Calculated properties

A Cl atom (bonded to 3 Ru of the surface) of reacted HfCp2Cl2 (split into C10H10ClHf (on Ru) and Cl (on Ru)) on bare (0001)-oriented ruthenium surface (surface coverage 0.99 nm⁻²) was studied in r²SCAN on r²SCAN+rVV10 geometries (remark: other products may be lower), where its Bader effective charge of chlorine in the ground state equals -0.53 e, its Bader charge of Cl with the core hole (hole charge included) equals -0.06 e and its adsorbate's uptake of Bader electrons in response to core ionisation (overstates the charge transfer) equals 0.61.
Within optB88-vdW//rev-vdW-DF2, BN (P-6m2) (remark: not checked against measurements) is found to have a ΔG_f at T = 200 °C, p(N2) = 1 bar (harmonic, reference states: α-B, N2 gas) of -1.134 eV atom⁻¹, a ΔG_f at T = 300 °C, p(N2) = 1 bar (harmonic, reference states: α-B, N2 gas) of -1.088 eV atom⁻¹ and a ΔG_f at T = 400 °C, p(N2) = 1 bar (harmonic, reference states: α-B, N2 gas) of -1.042 eV atom⁻¹.
the (21-30) 180° domain wall in wurtzite LiI (IDB*-type boundary kinked every 2½ cells, advancing by displacement of its kinks, biaxially strained by +3% in the plane normal to the polar axis) was studied in r²SCAN+rVV10 (remark: not checked against measurements; small changes of the gap are unreliable), where its calculated band gap (of a single domain, on the supercell's k-mesh) equals 4.79 eV, its calculated band gap (with the walls, on the supercell's k-mesh) equals 4.77 eV, its valence-band edge shift with respect to the single domain equals 0.02 eV and its conduction band edge relative to a single domain's equals 0.00 eV.
The etch step (*N)2(*NH)Si(OH) + HF(g) → (*N)(*NH)SiF(OH) + *NH (HF breaking the Si-N back bond (to *N)) on β-Si3N4(0001) with surface group densities of 6.0 nm⁻² for NH2 and 6.0 nm⁻² for NH (cell area 1.50 nm²) was studied in HSE06-D3(BJ)//r²SCAN+rVV10, where its calculated thin-slab energy gap before the reaction step, taking surface states into account equals 4.36 eV, its energy of the highest occupied state of the initial slab, referenced to vacuum equals -5.10 eV, its slab LUMO energy vs. vacuum before the reaction step equals -0.75 eV and its calculated band gap of the thin slab with adsorbed products, including surface states equals 4.25 eV.
Within ωB97M-V//PBE0-D3(BJ), the gas-phase reaction PH2(iBu) → PH3 + Me2C=CH2 (remark: not checked against measurements) is found to have a single-step enthalpy barrier at 298 K of 295.0 kJ/mol, a one-step free-energy barrier, ΔG‡, at T = 298 K and p = 1 bar of 294 kJ/mol, a one-step free-energy barrier, ΔG‡, at T = 500 K and p = 1 bar of 294 kJ/mol and a one-step free-energy barrier, ΔG‡, at T = 700 K and p = 1 bar of 292 kJ/mol.
the polar Pca2₁ phase of HfO2 with 9.38 cat.% Be and compensating vacancies on 4.69% of O sites (at zero stress, single quasirandom Hf29Be3O61 supercell without domain walls, tensor axes: 1 long axis, 3 along P (P = 0 in fluorite)) was studied in DFT-r2SCAN (remark: not checked against measurements; the polar phase is strongly distorted; a more distorted form of the stress-free polar phase is lower), where its piezoelectric modulus e33 equals -0.74 C/m², its piezoelectric modulus e31 equals -1.01 C/m², its piezoelectric modulus e32 equals -0.97 C/m², its piezoelectric modulus e15 equals -0.06 C/m² and its piezoelectric modulus e24 equals 0.54 C/m².
A Si atom (in H6NSi2; bonded to 3 H and N; one of 2 alike) of reacted trisilylamine (split into SiH3 (on O) and H6NSi2 (on Zr)) on pristine (-111) facet of m-ZrO2 (surface coverage 0.75 nm⁻²) was studied in PBEsol ΔSCF on r²SCAN+rVV10 geometries (remark: its lab check passed, but had no case like this; other products may be lower), where its Si 2p3/2 binding energy (referenced to the vacuum level of the adsorbate-free surface, calibrated to one measured line) equals 105.74 eV.
the Mg + P system (two neutral atoms in free space) (pair energy minus the sum of the isolated-atom energies, lowest state found) was studied in scalar-relativistic Hartree-Fock (remark: not checked against measurements), where its two-body interaction energy at 1.5 Å separation equals 10.54 eV, its two-body interaction energy at 1.6 Å separation equals 7.372 eV, its two-body interaction energy at 1.8 Å separation equals 3.401 eV, its two-body interaction energy at 2 Å separation equals 1.283 eV and its two-body interaction energy at 2.2 Å separation equals 0.161 eV.